{"compound": "Dy2Mg2NiCuBi4", "space_group": "R3m", "method": "HSE06+D3", "remark": "4f moments left out", "net magnetic moment [μB/atom]": 0.00}
{"compound": "CsLi3I4", "space_group": "Cmcm", "method": "r2SCAN meta-GGA", "net magnetic moment [μB/atom]": 0.00}
{"compound": "CsCu6P2", "space_group": "P4/mmm", "method": "r2SCAN meta-GGA", "net magnetic moment [μB/atom]": 0.00}
{"compound": "ZnAl6As4Se4", "space_group": "I-42m", "method": "r2SCAN+rVV10", "net magnetic moment [μB/atom]": 0.00}
{"compound": "LiSmS2", "space_group": "C2/m", "method": "r2SCAN+rVV10", "remark": "4f moments left out", "net magnetic moment [μB/atom]": 0.00}
{"compound": "MnTiV4O14", "space_group": "P-1", "method": "r2SCAN+U", "remark": "the magnetic order is undecided", "net magnetic moment [μB/atom]": 0.15}
{"compound": "NaAg3Ge2O6", "space_group": "P6_322", "method": "r2SCAN meta-GGA", "net magnetic moment [μB/atom]": 0.00}
{"compound": "Ta5W17GeAs", "space_group": "I4mm", "method": "r2SCAN meta-GGA", "net magnetic moment [μB/atom]": 0.00}
{"compound": "γ''-NbNi3", "method": "r2SCAN meta-GGA", "net magnetic moment [μB/atom]": 0.00}
{"compound": "MoB2O6", "space_group": "Pmn21", "method": "r2SCAN meta-GGA", "net magnetic moment [μB/atom]": 0.00}
{"compound": "Pt5Ag10Sn", "space_group": "R-3m", "method": "r2SCAN meta-GGA", "net magnetic moment [μB/atom]": 0.00}
{"compound": "Li2InGaTe2Se2", "space_group": "C2", "method": "r2SCAN+rVV10", "net magnetic moment [μB/atom]": 0.00}
{"compound": "Ra2BaLaPd4", "space_group": "Pmm2", "method": "r2SCAN meta-GGA", "net magnetic moment [μB/atom]": 0.00}
{"compound": "Bi3Al3W2Se13", "space_group": "P312", "method": "HSE06+D3", "net magnetic moment [μB/atom]": 0.00}
{"compound": "Hf18Te17", "space_group": "P4mm", "method": "r2SCAN+D3", "net magnetic moment [μB/atom]": 0.00}
{"compound": "NaAlGe2P4", "space_group": "Pc", "method": "r2SCAN meta-GGA", "net magnetic moment [μB/atom]": 0.00}